Computed values

Ge(110) with adsorbed H covering the rest of the surface, cell's unreacted Ge-H bonds (8, held in place) around the step H2S(g) → SH* + H* (at two bonded surface atoms (bare Ge and bare Ge)), 1.4 nm² supercell by PBEsol Born charges (remark: not checked against measurements; rough, from few k-points) → sum of the infrared intensities of their stretching vibrations before the step, for light polarized along the surface normal 118 km/mol
Si(110) with adsorbed H covering the rest of the surface, cell's unreacted Si-H bonds (9, held in place) around the step GeH3* → GeH* + H2(g) (at two bonded surface atoms (Ge-GeH3 and Ge-H)), 1.3 nm² supercell by PBEsol Born charges (remark: not checked against measurements; rough, from few k-points) → sum of the infrared intensities of their stretching vibrations before the step, for light polarized along the surface normal 55 km/mol
α-cristobalite SiO2(101) with a single-silanol density of 4.9 nm⁻², cell's unreacted O-H bonds (3, held in place) around the step O-H* + SiPh(OMe)3 → O-SiPh(OMe)2* + MeOH, 1.6 nm² supercell by PBEsol Born charges (remark: not checked against measurements; rough, from few k-points) → sum of the infrared intensities of their stretching vibrations before the step, for light polarized along the surface normal 22 km/mol